Computed values

Formula & Space group & Case & Theory & Result \\
\hline
BiPd9Sb2 & No. 123 & 121Sb Mössbauer spectrum & r2SCAN & Sb isomer shift relative to InSb 0.66 mm/s; Sb quadrupole coupling constant 0.22 mm/s \\
AuNa2Sb & No. 63 & 121Sb Mössbauer spectrum & r²SCAN+rVV10 & Sb isomer shift relative to InSb 0.83 mm/s; Sb quadrupole coupling constant 5.95 mm/s; zz component of the Sb electric-field-gradient tensor in its principal axis system -13.6 ×10²¹ V/m²; antimony electric field gradient (EFG) asymmetry parameter 0.30 \\